Calculations on an O atom (bonded to 1 Ga and 2 Zn at 1.83 to 1.92 Å) in non-crystalline In–Ga–Zn oxide with [In]:[Ga]:[Zn] = 1:3:2 (sample 6, generated by quenching, no defect introduced) with HSE06 on r2SCAN geometries (remark: such values missed their lab check; a learned potential made the glass) yield a NQCC C_Q for ¹⁷O of 4.43 MHz. With LAK on r2SCAN geometries, we obtain for an O atom (bonded to 4 Zn; 3.87 Å from the defect) at interstitial H (charge -1; as a hydroxyl; nearest metals Zn at 2.4 Å, Zn at 2.5 Å, Zn at 2.5 Å, Zn at 2.8 Å and Zn at 3.1 Å) in amorphous gallium-zinc oxide (1:5 Ga:Zn) (remark: such values missed their lab check; a learned potential made the glass; it may ionize in a larger cell; metals trap two of the electrons, and in HSE06 such forms are almost never as stable as charge +1) a NQCC C_Q for ¹⁷O of -1.66 MHz. Calculations on an O atom (bonded to 2 Ga and 1 Zn at 1.88 to 2.00 Å) in amorphous gallium-zinc oxide (5:1 Ga:Zn) (sample 8, generated by quenching, no defect introduced) with HSE06 on r2SCAN geometries (remark: such values missed their lab check; a learned potential made the glass) yield a NQCC C_Q for ¹⁷O of 5.50 MHz. Calculations on an O atom (bonded to 1 In and 3 Zn; 2.65 Å from the defect) at interstitial H (charge -1; as a hydroxyl; nearest metals Zn at 2.3 Å, Zn at 2.4 Å, Zn at 2.5 Å, In at 2.9 Å and Zn at 2.9 Å) in amorphous In-Ga-Zn oxide (In:Ga:Zn = 5:1:6) with r2SCAN (remark: such values missed their lab check; a learned potential made the glass; it may ionize in a larger cell; metals trap two of the electrons, and in HSE06 such forms are almost never as stable as charge +1; includes a lasting rearrangement of the glass) yield a NQCC C_Q for ¹⁷O of -1.49 MHz and an EFG asymmetry parameter η of 0.83. Calculations on an O atom (bonded to 4 In; 2.72 Å from the defect) at an O vacancy (charge 0; the missing O was bonded to 4 In; nearest metals In at 1.7 Å, In at 2.2 Å, In at 2.3 Å, In at 2.6 Å and In at 3.8 Å) in amorphous In2O3 with HSE06 on r2SCAN geometries (remark: such values missed their lab check; a learned potential made the glass; it may ionize in a larger cell; includes a lasting rearrangement of the glass; the sign means little, as η is near 1) yield a NQCC C_Q for ¹⁷O of 4.37 MHz. With HSE06 on r2SCAN geometries, we obtain for an O atom (bonded to 2 In and 1 Ga; 2.43 Å from the defect) at an O vacancy holding one H (charge -1; as H on metal; the missing O was bonded to 2 In and 1 Ga; nearest metals In at 1.9 Å, In at 1.9 Å, Ga at 1.9 Å, In at 3.3 Å and Ga at 3.5 Å) in amorphous indium-gallium oxide (1:2 In:Ga) (remark: such values missed their lab check; a learned potential made the glass; metals trap two of the electrons, and in HSE06 such forms are almost never as stable as charge +1) a NQCC C_Q for ¹⁷O of 4.36 MHz. With r2SCAN, we obtain for an O atom (bonded to 1 In and 3 Zn; to 2 In and 2 Zn without the defect; 2.40 Å from the defect) at an O vacancy holding one H (charge +1; as H on metal; the missing O was bonded to 2 In and 2 Zn; nearest metals Zn at 1.9 Å, In at 2.1 Å, In at 2.2 Å, Zn at 2.3 Å and Zn at 3.0 Å) in amorphous indium-zinc oxide (1:1 In:Zn) (remark: such values missed their lab check; a learned potential made the glass) a NQCC C_Q for ¹⁷O of -2.59 MHz and an EFG asymmetry parameter η of 0.12. With HSE06 on r2SCAN geometries, we obtain for an O atom (neighbours Ga at 1.85 Å (which has 5 O), Ga at 1.86 Å (3 O), Ga at 1.88 Å (5 O); 2.91 Å from the defect) at interstitial H (charge -1; as H on metal; nearest metals Ga at 1.5 Å, Ga at 2.2 Å, Ga at 2.6 Å, Ga at 3.2 Å and Ga at 3.3 Å) in amorphous indium-gallium oxide (1:5 In:Ga) (remark: such values missed their lab check; a learned potential made the glass; usually not the lowest form at this charge) a NQCC C_Q for ¹⁷O of 5.46 MHz and an EFG asymmetry parameter η of 0.13. Calculations on an O atom (bonded to 2 Ga and 1 Zn; 2.92 Å from the defect) at an O vacancy (charge 0; the missing O was bonded to 2 Ga and 2 Zn; nearest metals Ga at 1.3 Å, Zn at 1.8 Å, Zn at 2.0 Å, Ga at 2.4 Å and Ga at 3.2 Å) in non-crystalline In–Ga–Zn oxide with [In]:[Ga]:[Zn] = 1:2:1 with r2SCAN (remark: such values missed their lab check; a learned potential made the glass; includes a lasting rearrangement of the glass) yield a NQCC C_Q for ¹⁷O of 4.31 MHz and an EFG asymmetry parameter η of 0.44. With r2SCAN, we obtain for an O atom (bonded to 1 Ga and 3 Zn; 2.93 Å from the defect) at an O vacancy holding two H (charge 0; as two H on metals; the missing O was bonded to 1 Ga and 3 Zn; nearest metals Ga at 1.6 Å, Zn at 2.1 Å, Zn at 2.2 Å, Zn at 2.7 Å and Zn at 3.4 Å) in non-crystalline In–Ga–Zn oxide with [In]:[Ga]:[Zn] = 1:3:6 (remark: such values missed their lab check; a learned potential made the glass) a NQCC C_Q for ¹⁷O of -2.68 MHz and an EFG asymmetry parameter η of 0.73. With HSE06 on r2SCAN geometries, we obtain for an O atom (bonded to 2 In and 2 Zn; 3.05 Å from the defect) at an O vacancy with one H 2.8 Å away (charge -1; as H on metal; the missing O was bonded to 2 Ga and 2 Zn; the metals nearest to the vacant site are Ga at 1.5 Å, Ga at 1.6 Å, Zn at 2.5 Å, Zn at 2.8 Å and Ga at 3.6 Å) in reduced-density amorphous InGaZnO4 (ρ = 5.24 g cm⁻³) (remark: such values missed their lab check; a learned potential made the glass; metals trap two of the electrons, and in HSE06 such forms are almost never as stable as charge +1) a NQCC C_Q for ¹⁷O of 6.58 MHz. Calculations on an O atom (bonded to 3 In and 1 Zn at 2.04 to 2.24 Å) in amorphous In-Zn oxide (In:Zn = 5:1) (defect-free, quenched sample 5) with HSE06 on r2SCAN geometries (remark: such values missed their lab check; a learned potential made the glass) yield a NQCC C_Q for ¹⁷O of 3.35 MHz.